Simulation summary

Ge(001) 2×1 surface without co-adsorbates, reaction CH3* → CH2* + H* (decomposition of an adsorbed fragment; the group's H moves to a surface Ge atom that is three or more bonds from its site) at the two atoms of one dimer (Ge-CH3 and Ge-H), 2.56 nm² cell by r²SCAN+rVV10 (remark: other bonds change too) => product-state bond length of the newly formed H–Ge bond 1.55 Å